Computed values

YAgSSe in P21, No. 4 was studied in PET-MAD-S 1.6 (machine-learned potential), where its E_f equals -1.5 eV atom⁻¹.
Zn3S2Se in Cmc21, No. 36 was studied in r2SCAN, where its E_f equals -0.9 eV atom⁻¹.
Cu2Hg4Al2Te3Se5 in Pm was studied in PBEsol, where its E_f equals -0.3 eV atom⁻¹.
Within vdW-DF2, Hf2TlC in P63/mmc (remark: doubtful: it includes the strain energy of another functional's geometry) is found to have an E_f of -0.5 eV atom⁻¹.
MnFe2Co8Ni in Cmm2, No. 35 was studied in PBEsol (remark: doubtful), where its E_f equals 0.0 eV atom⁻¹.
Within PBEsol, CaTiS3 in I4/mcm, No. 140 is found to have an E_f of -1.6 eV atom⁻¹.
Ca3SbBr3 in Pm-3m, No. 221 was studied in LDA, where its E_f equals -1.9 eV atom⁻¹.
Within PBEsol, Sr2MnCu3As4 in P-4m2, No. 115 (remark: not the ground state) is found to have an E_f of -0.5 eV atom⁻¹.